Within r²SCAN+U, Ce2 O4 Sr1 [Pnma] is found to have a magnetisation of 0.20 T.
Within r²SCAN+rVV10 shifted to the HSE06 gap, Hg1 Li4 Sb2 [R-3m] is found to have a refractive index at 589 nm (across c) of 2.58 and a refractive index at 589 nm (along c) of 4.96.
La1 Mn1 N2 [Pmmn] was studied in r²SCAN shifted to the HSE06 gap, where its refractive index at long wavelengths equals 3.24, its electronic permittivity equals 10.5, its refractive index at 589 nm equals 4.06, its birefringence at long wavelengths equals 0.140, its birefringence at 589 nm equals 0.496 and its onset of direct absorption at 1 per μm equals 1.62 eV.
Within r²SCAN, perovskite-type PrRh₃B is found to have a colour CIELAB (L*) of 78, a colour CIELAB (a*) of 0.00, a colour CIELAB (b*) of -3 and a colour CIELAB (C*) of 3.
Within r²SCAN, Ba4 In3 Si1 [Pmm2] is found to have a states at the Fermi level of 0.24 per eV per atom.
C₂₀H₁₈CoN₆O₁₀ [P-1] was studied in r²SCAN+rVV10, where its Curie Weiss temperature equals -0.098 K.
CuMn5Te8 [F-43m] was studied in r²SCAN+rVV10, where its shear modulus equals 14.1 GPa, its Young's modulus equals 39.0 GPa, its Poisson ratio equals 0.38, its density equals 6.06 g/cm³, its hydrostatic bulk modulus equals 54.5 GPa and its universal anisotropy index equals 0.55.
SrRu2Al2B [P4/mmm] was studied in r²SCAN, where its interband ε2 (0.5 eV) equals 15, its interband ε2 (0.75 eV) equals 26, its interband ε2 (1 eV) equals 20, its interband ε2 (1.25 eV) equals 14, its interband ε2 (1.5 eV) equals 8.2 and its interband ε2 (2 eV) equals 9.9.
Ag1 Ge4 Ni3 Y2 [P-4m2] was studied in r²SCAN, where its interband ε2 (3 eV) equals 11 and its interband ε2 (5 eV) equals 9.2.
Within r²SCAN, Sr2MgNi3Ge4 [P-4m2] is found to have a wavelength (dip in reflectance) of 410 nm and a reflectance (dip in reflectance) of 29 %.
Within r²SCAN, Ba2 Ir1 La1 [R3m] is found to have a unscreened plasma energy of free electrons of 1.78 eV, a least unscreened plasma energy over polarisations of 1.67 eV, a lowest plasmon of 8.62 eV, a sunlight absorbed by an opaque piece of 54 %, a daylight through a 10 nm film of 41 % and a width of hyperbolic range of 0.00 eV.
Within r²SCAN+rVV10, Cl1 Ge1 I3 [Pmn2₁] is found to have a quadrupole coupling size (Cl) of 49.3 MHz and a highest NQR line (Cl) of 24.7 MHz.